Computed values

SnMoS4 [Pmmn]
functional: LDA
remark: doubtful: it includes the strain energy of another functional's geometry
heat of formation: -0.49 eV per atom